## Ga2LaRh3 (P6/mmm)
DFT-PBEsol results
density ρ: 9.48 g/cc
density of states at the Fermi level: 0.57 per eV per atom

## HgCl (Fdd2)
r2SCAN+rVV10 results
density ρ: 7.38 g/cc
decomposition energy ΔEd (compound minus competing phases): 21 meV atom⁻¹
cohesive energy (E_coh): 1.75 eV/atom
experimental value: Hg2Cl2 (I4/mmm): density = 7.15 g/cm³ (298 K), cohesive energy = 631.21 kJ/mol (enthalpy of atomisation at 298 K)

## Li4BaTe3 (R-3m)
DFT-r2SCAN results
density ρ: 3.99 g/cc
decomposition energy ΔEd (compound minus competing phases): 14 meV atom⁻¹
cohesive energy (E_coh): 3.31 eV/atom

## TlAgSe (P63/mmc)
r2SCAN+rVV10 results
density ρ: 8.47 g/cc
cohesive energy (E_coh): 3.03 eV/atom
density of states at the Fermi level: 0.004 per eV per atom
experimental value: TlAgSe (TiNiSi type, Pnma): density = 8.93 g/cm³ (X-ray diffraction)

## Rb2Pt3Te4 (Fmmm)
DFT-r2SCAN results
density ρ: 7.17 g/cc
decomposition energy ΔEd (compound minus competing phases): 23 meV atom⁻¹
cohesive energy (E_coh): 3.78 eV/atom

## Ag2STe (P21/c)
DFT-PBE results
density ρ: 6.21 g/cc
cohesive energy (E_coh): 2.65 eV/atom

## Au2BaP4 (Fddd)
DFT-r2SCAN results
density ρ: 6.44 g/cc
decomposition energy ΔEd (compound minus competing phases): 30 meV atom⁻¹
cohesive energy (E_coh): 3.76 eV/atom

## CeMgNP (R-3m)
DFT-r2SCAN results
density ρ: 4.70 g/cc
decomposition energy ΔEd (compound minus competing phases): 55 meV atom⁻¹
cohesive energy (E_coh): 4.79 eV/atom

## F12Mn5 (P-1)
DFT-r2SCAN results
density ρ: 3.73 g/cc
decomposition energy ΔEd (compound minus competing phases): 18 meV atom⁻¹
cohesive energy (E_coh): 4.43 eV/atom
density of states at the Fermi level: 0.15 per eV per atom

## CoO4V (P4/nmm)
DFT-r2SCAN results
density ρ: 4.47 g/cc
decomposition energy ΔEd (compound minus competing phases): 168 meV atom⁻¹
cohesive energy (E_coh): 5.28 eV/atom

## Co2PdPt2 (P4/mmm)
DFT-r2SCAN results
density ρ: 14.85 g/cc
cohesive energy (E_coh): 5.09 eV/atom

## Tl3Y2 (Fdd2), spin-restricted
DFT-r2SCAN results
density ρ: 9.75 g/cc
cohesive energy (E_coh): 3.30 eV/atom
density of states at the Fermi level: 0.66 per eV per atom

## HfTi2 (P6/mmm)
DFT-r2SCAN results
density ρ: 8.04 g/cc
cohesive energy (E_coh): 5.25 eV/atom
density of states at the Fermi level: 0.77 per eV per atom

## NiSn2 (Fm-3m)
DFT-r2SCAN results
density ρ: 8.17 g/cc
decomposition energy ΔEd (compound minus competing phases): 11 meV atom⁻¹
cohesive energy (E_coh): 3.85 eV/atom
density of states at the Fermi level: 0.37 per eV per atom

## FeMnSn4 (P4/m)
DFT-r2SCAN results
density ρ: 8.00 g/cc
decomposition energy ΔEd (compound minus competing phases): 92 meV atom⁻¹
cohesive energy (E_coh): 3.41 eV/atom
density of states at the Fermi level: 0.44 per eV per atom

## Cl8NpU (I-4)
r2SCAN+U results
density ρ: 4.87 g/cc
decomposition energy ΔEd (compound minus competing phases): -1 meV atom⁻¹

## Co2FeSc (R-3m)
DFT-PBE results
density ρ: 6.70 g/cc
decomposition energy ΔEd (compound minus competing phases): 15 meV atom⁻¹
cohesive energy (E_coh): 5.03 eV/atom
density of states at the Fermi level: 0.97 per eV per atom

## Al2Gd (P63/mmc)
DFT-r2SCAN results
density ρ: 5.70 g/cc
decomposition energy ΔEd (compound minus competing phases): 21 meV atom⁻¹
cohesive energy (E_coh): 4.28 eV/atom
density of states at the Fermi level: 0.49 per eV per atom
experimental value: Al2Gd (Fd-3m): density = 5.689 g/cm³ (X-ray density)

## Ga9Lu3Pd2 (Immm)
DFT-r2SCAN results
density ρ: 9.34 g/cc
decomposition energy ΔEd (compound minus competing phases): -2 meV atom⁻¹
cohesive energy (E_coh): 3.98 eV/atom
density of states at the Fermi level: 0.16 per eV per atom

## BaO6Ra2U (Fm-3m)
DFT-r2SCAN results
density ρ: 7.84 g/cc
decomposition energy ΔEd (compound minus competing phases): 64 meV atom⁻¹
cohesive energy (E_coh): 5.90 eV/atom

## As2Cr3O2Sr2 (I4/mmm)
DFT-r2SCAN results
density ρ: 5.57 g/cc
cohesive energy (E_coh): 4.39 eV/atom
density of states at the Fermi level: 0.37 per eV per atom

## CrMgO2 (P2/c)
r2SCAN+U results
density ρ: 4.40 g/cc
decomposition energy ΔEd (compound minus competing phases): 141 meV atom⁻¹

## GeIrZn (Pnma)
DFT-r2SCAN results
density ρ: 12.40 g/cc
cohesive energy (E_coh): 4.37 eV/atom
density of states at the Fermi level: 0.195 per eV per atom

## KIr4O8 (I4/m)
DFT-PBE results
density ρ: 9.60 g/cc
decomposition energy ΔEd (compound minus competing phases): 34 meV atom⁻¹
cohesive energy (E_coh): 5.09 eV/atom
density of states at the Fermi level: 0.76 per eV per atom